* Ti4GeO10 in I41/a: HSE06 hybrid DFT computed Eg (direct) 4.45 eV
* CsHf10CoZn3Bi4 in P4mm: r2SCAN meta-GGA G 26 GPa, Young's modulus E 68 GPa
* Y4Pd7Pt8 in P4/m: r2SCAN meta-GGA formation energy -0.76 eV per atom
* Cu2Mg10Zn13Te24 in Pm: r2SCAN meta-GGA volumetric mass density 4.87 g/cm³, cohesive energy 2.71 eV per atom
* Bi5Cu6Au(P2Se6)6 in C2: r2SCAN+D4 formation energy -0.19 eV per atom
* LaBr2 in P-3m1: r2SCAN+D4 G 7 GPa, Young's modulus E 19 GPa
* TlInF4 in Pbcm: r2SCAN meta-GGA formation energy -2.55 eV per atom
* Ba2MgHgP2F2 in P-4m2: G0W0 with spin-orbit coupling computed bandgap energy 1.97 eV
* Ti2NbN3(110) surface in P4/nmm: r2SCAN meta-GGA WF 2.87 eV
* CsMg(BF4)3 in R-3: r2SCAN meta-GGA volumetric mass density 2.52 g/cm³, energy above the convex hull of competing phases 9 meV atom⁻¹, cohesive energy 5.12 eV per atom
* AgMnS2 in I-42d, (112) surface: r2SCAN meta-GGA surface energy γ 0.48 J/m^2
* NbTlB in Cmcm: r2SCAN meta-GGA total magnetic moment per atom 0.00 μB/atom
* PdCu in R-3m: r2SCAN meta-GGA total magnetic moment per atom 0.00 μB/atom
* olivine-type CaYGaO4: r2SCAN+rVV10 volumetric mass density 4.47 g/cm³, energy above the convex hull of competing phases -1 meV atom⁻¹, cohesive energy 6.14 eV per atom
* CuReO4 in Pnma: r2SCAN+U+rVV10 volumetric mass density 6.35 g/cm³, energy above the convex hull of competing phases 26 meV atom⁻¹ [experiment: CuReO4 (phase not stated): density 5.7 g/cm³]
* SrMnSi in P4/nmm: r2SCAN+rVV10 volumetric mass density 3.70 g/cm³, cohesive energy 3.54 eV per atom, D(EF) 0.525 per eV per atom
* La4O5(O2) in Iba2: r2SCAN meta-GGA computed Eg (direct) 3.77 eV
* Cs2Cd3TeS3(100) surface in Pna21: r2SCAN+rVV10 ionization potential 3.10 eV
* CuTaO3(02-21) surface in R-3c: r2SCAN+rVV10 surface energy γ 1.17 J/m^2
* Si16C15N in Pm: r2SCAN meta-GGA (remark: or more) mh* along the heaviest direction 50 m₀
* SrCaRh4 in P-3m1: r2SCAN meta-GGA surface energy for the energetically favored orientation and termination 0.80 J/m^2, electron work function for the energetically most favorable surface orientation and termination 1.88 eV
* BaLuCuSe3 in Cmcm: r2SCAN meta-GGA average volume per atom 25.2 Å³/atom
* NdB6 in Pm-3m: r2SCAN meta-GGA (remark: 4f levels left out) computed bandgap energy 0.00 eV
* Cu2Nb8O21(010) surface in C2/m: r2SCAN meta-GGA (remark: may be polar) surface energy γ 0.81 J/m^2